r²SCAN+DMFT at 600 K with J = 1.3 eV, no U on the anions and a fixed double counting run on orthorhombic CuMn₂Te₃ (space group Imm2, #44), j: 1.3, double counting: fixed, bands: r2scan, kelvin: 600, wavelength: 5000 finished: paramagnet's gap in DMFT's optics = 0.0 eV, reflectance at 5000 nm by DMFT = 79 %, absorption coefficient at 5000 nm by DMFT = 19.9 per μm, weight of the conductivity under 0.5 eV by DMFT, as a share of the bands' = 79 %, solar absorptance of a metal's flat surface by DMFT = 72 %, daylight transmittance of a metal's 10 nm film by DMFT = 61 %
r²SCAN+DMFT at 600 K with J = 0.85 eV, no U on the anions and a fixed double counting run on rhombohedral Zn₆Mn₅Ge₃N₁₄ (space group R3, #146), j: 0.85, double counting: fixed, bands: r2scan, kelvin: 600, wavelength: 5000 finished: paramagnet's gap in DMFT's optics = 0.0 eV, reflectance at 5000 nm by DMFT = 69 %, absorption coefficient at 5000 nm by DMFT = 14.0 per μm, weight of the conductivity under 0.5 eV by DMFT, as a share of the bands' = 75 %, solar absorptance of a metal's flat surface by DMFT = 65 %, daylight transmittance of a metal's 10 nm film by DMFT = 50 %
r²SCAN+DMFT at 600 K with no U on the anions run on LiNi3O4 (space group Pm-3m), double counting: following, bands: r2scan, kelvin: 600, wavelength: 5000 finished: paramagnet's gap in DMFT's optics = 0.0 eV, reflectance at 5000 nm by DMFT = 78 %, absorption coefficient at 5000 nm by DMFT = 19.4 per μm, weight of the conductivity under 0.5 eV by DMFT, as a share of the bands' = 17 %, solar absorptance of a flat surface by DMFT = 60 %, daylight transmittance of a metal's 10 nm film by DMFT = 70 %
r²SCAN+DMFT at 600 K with no U on the anions and a fixed double counting run on cubic LiMn₃Te₄ (space group Pm3̄m, #221), double counting: fixed, bands: r2scan, kelvin: 600, wavelength: 5000 finished: paramagnet's gap in DMFT's optics = 0.0 eV, reflectance at 5000 nm by DMFT = 75 %, absorption coefficient at 5000 nm by DMFT = 17.2 per μm, weight of the conductivity under 0.5 eV by DMFT, as a share of the bands' = 47 %, solar absorptance of a flat surface by DMFT = 53 %, daylight transmittance of a metal's 10 nm film by DMFT = 39 %
r²SCAN+DMFT at 600 K with no U on the anions and a fixed double counting run on trigonal Fe₃GaGeTe₃ (space group P3̄m1, #164), double counting: fixed, bands: r2scan, kelvin: 600, wavelength: 5000 finished: paramagnet's gap in DMFT's optics = 0.0 eV, reflectance at 5000 nm by DMFT = 69 %, absorption coefficient at 5000 nm by DMFT = 15.2 per μm, weight of the conductivity under 0.5 eV by DMFT, as a share of the bands' = 69 %, solar absorptance of a flat surface by DMFT = 60 %, daylight transmittance of a metal's 10 nm film by DMFT = 42 %
r²SCAN+DMFT at 600 K with no U on the anions and a fixed double counting run on FeCoAs2 (space group Pmn21), double counting: fixed, bands: r2scan, kelvin: 600, wavelength: 5000 finished: paramagnet's gap in DMFT's optics = 0.0 eV, reflectance at 5000 nm by DMFT = 72 %, absorption coefficient at 5000 nm by DMFT = 15.3 per μm, weight of the conductivity under 0.5 eV by DMFT, as a share of the bands' = 96 %, solar absorptance of a flat surface by DMFT = 48 %, daylight transmittance of a metal's 10 nm film by DMFT = 24 %
r²SCAN+DMFT at 600 K with a fixed double counting run on cubic MnFeSi₂ (space group Fm3̄m, #225) finished: paramagnet's gap in DMFT's optics = 0.0 eV, reflectance at 5000 nm by DMFT = 95 %, solar absorptance of a flat surface by DMFT = 49 %
r²SCAN+DMFT at 600 K with a fixed double counting run on orthorhombic MnCoGe (space group Pnma, #62), double counting: fixed, bands: r2scan, kelvin: 600, wavelength: 5000 finished: paramagnet's gap in DMFT's optics = 0.0 eV, reflectance at 5000 nm by DMFT = 78 %, absorption coefficient at 5000 nm by DMFT = 20.2 per μm, weight of the conductivity under 0.5 eV by DMFT, as a share of the bands' = 78 %, solar absorptance of a flat surface by DMFT = 44 %, daylight transmittance of a metal's 10 nm film by DMFT = 27 %